- Al5P4Sb in Cm: TASK hole mass (harmonic mean over directions) 0.356 m_e